Simulation summary

triclinic MgGaAlSe3Te in P1 was studied in PET-MAD-S 1.6 (machine-learned potential), where its bulk modulus B0 equals 35 GPa. Within PBEsol, tetragonal HgMn6Te7 in I-4m2 is found to have a cell volume per atom of 30.8 Å³/atom. Within HSE06+D3, monoclinic C5H8NO3PS in P21/c (remark: doubtful) is found to have a me* of 8.35 mₑ. Within HSE06, trigonal CsScZnF6 in P312 (remark: doubtful: it includes the strain energy of another functional's geometry) is found to have a formation enthalpy of -3.36 eV atom⁻¹. Within PBEsol, cubic Na2LaRuO6 in Fm-3m (remark: without LO-TO splitting) is found to have a highest optical phonon frequency at Γ of 814 cm^-1. trigonal CdHg3Zn4Te8 in P3m1 was studied in PBEsol, where its calculated energy band gap equals 0.00 eV. Within r²SCAN, UIrSb in F-43m is found to have an average DOS within approximately ±0.2 eV of the Fermi level of 2.182 states/eV per atom, a mean Fermi speed of 0.607 10⁵ m/s, a spin polarisation in the vicinity of the Fermi level of 99.86 %, a polycrystalline shear modulus in the Voigt-Reuss-Hill approximation of 41.14 GPa, a Young's modulus (Voigt–Reuss–Hill average) of 111.8 GPa and a stiffness matrix element C11 of 207.6 GPa. Within HSEsol, tetragonal Y2Ir4InGe3 in P-4m2 is found to have an average DOS within approximately ±0.2 eV of the Fermi level of 0.457 states/eV per atom. Within PET-OMat-S (machine-learned potential), monoclinic CuMn3Ag2 in Pm (remark: doubtful) is found to have a cell volume per atom of 15.3 Å³/atom. tetragonal Mg2GeO4 in I-42d was studied in r²SCAN, where its formation enthalpy equals -2.53 eV atom⁻¹. In2SeS in P-6m2 (-1% biaxial strain in the (0001) plane) was studied in r2SCAN+D3(BJ), where its calculated smallest valence-to-conduction band gap at the same k-point equals 1.190 eV. Hf2Ge in I4/mcm (+1.5% uniaxial strain along [001]) was studied in r²SCAN (remark: doubtful), where its average DOS within approximately ±0.2 eV of the Fermi level equals 0.361 states/eV per atom.